Simulation summary

## cubic NaCa4Ta3O12 (space group Im-3m, No. 229)
vdW-DF2 results
remark: doubtful: it includes the strain energy of another functional's geometry
E_form: -3.1 eV per atom

## La6Pt2Au (space group P-31m)
PET-OMat-S (machine-learned potential) results
E_form: -0.6 eV per atom

## B2CS (space group I-42d)
AM05 results
remark: doubtful: it includes the strain energy of another functional's geometry
E_form: -0.2 eV per atom

## orthorhombic Ba4TeSI2 (space group Imma, No. 74)
PBEsol results
E_form: -1.8 eV per atom

## tetragonal TeOBr4 (space group I4/m, No. 87)
rev-vdW-DF2 results
E_form: -0.5 eV per atom

## rhombohedral BaCdSn2O6 (space group R32, No. 155)
HSE06 results
E_form: -1.8 eV per atom

## LiIn3As2S2 (space group P-4m2)
r²SCAN results
E_form: -0.7 eV per atom

## orthorhombic Ba2AgPd3Zn4 (space group C222, No. 21)
LDA results
remark: doubtful: it includes the strain energy of another functional's geometry
E_form: -0.4 eV per atom

## cubic MnGe (space group P2_13, No. 198)
rMS-RPBEl results
remark: doubtful: it includes the strain energy of another functional's geometry
E_form: -0.2 eV per atom

## triclinic Cs2PbO2 (space group P-1, No. 2)
TPSS results
remark: doubtful: it includes the strain energy of another functional's geometry
E_form: -1.2 eV per atom

## orthorhombic CoPdZrSi2 (space group F222, No. 22)
r2SCAN+rVV10 results
remark: doubtful: it includes the strain energy of another functional's geometry
E_form: -0.8 eV per atom

## tetragonal RbMg4Bi3 (space group P4/mmm, No. 123)
PBEsol+D3(BJ) results
remark: doubtful: it includes the strain energy of another functional's geometry
E_form: -0.3 eV per atom